Simulation summary

[rev-vdW-DF2] orthorhombic Ni₁₀SnSiSe₄ (Cmmm), -2.4% strain along [001], no Poisson relaxation: density of states within about 0.4 eV of the Fermi level = 0.593 states/eV per atom, energy relative to the unstrained cell = 4.316 meV/atom, uniaxial stress, positive in tension = -4.210 GPa
[PBEsol] monoclinic Pb₄Ge₇C₅ (Pm), in the unit cell of Sn₄Ge₇C₅: density of states within about 0.4 eV of the Fermi level = 0.273 states/eV per atom